DFT results

- TlMgCl3 (space group P63/mmc): PBE (remark: doubtful: it includes the strain energy of another functional's geometry) formation energy -1.53 eV/atom
- triclinic ordered Mg0.5Zn0.5Br1.5Cl0.5 (space group P-1): PBE+D3(BJ) average electron effective mass 0.38 m_e
- orthorhombic NiCu2 (space group Immm): PBEsol unit-cell parameter a 2.492 angstrom, cell length b 3.525 angstrom, unit cell dimension c 7.483 angstrom, density 9.386 g cm⁻³, average nearest-neighbour interatomic distance 2.481 angstrom, min. internuclear distance 2.477 angstrom
- MnPtSe3S, sheet: HSEsol (remark: doubtful) ionization energy 5.99 eV
- Ag (space group R-3m), (10-11) surface, 12.3 Å film: PBEsol work function 4.53 eV [measured: Ag (fcc, Fm-3m): work function 4.3 eV]
- WMoN2 (space group P3m1), (11-20) surface, 8.7 Å film: PBE work function 4.12 eV
- Be3Zn3S4Se2 (space group Cm): PBE lowest zone-center optical phonon frequency (negative if imaginary) 88.34 1/cm
- ZrMoN2 (space group P-6), Pb substituting for Zr (3-fold site), 11.1% Pb: vdW-DF-C09 mean density of states in a window of roughly ±0.4 eV centred on E_F 0.290 states/eV per atom
- Sn2PbO4 (space group P42/mbc): optB86b-vdW computed E_gap 0.26 eV
- orthorhombic FeB2 (space group Pnma), (100) face, slab thickness = 9.6 Å: r2SCAN γ_surf 2.82 J m⁻²
- monoclinic ordered SnS1.5Se0.5 (space group Cm), 2D sheet, 1 ML: HSE06 (remark: doubtful) electron affinity (EA) 5.15 eV
- monoclinic Ru2GaP (space group P2_1), (100) face, slab thickness = 4.7 Å: PBEsol γ_surf 2.16 J m⁻²